Crystal  System  Functional  Bader charge of Al (one atom 2.2 Å from the defect's centre, the lower in value of 2 sorts there) [e]  Bader charge of Al (one atom 2.2 Å from the defect's centre, the higher in value of 2 sorts there) [e]  Bader charge of Al (one atom 2.4 Å from the defect's centre) [e]  Bader charge of O (mean over 2 atoms 2.4 Å from the defect's centre) [e]  Bader charge of O (mean over 2 atoms 2.5 Å from the defect's centre) [e]  Bader charge of O (one atom 2.7 Å from the defect's centre) [e]
corundum (Al2O3)  vacancy–Zn defect pair (V_O–Zn_Al), charge -1  r2SCAN  2.41  2.48  2.47  -1.60  -1.64  -1.70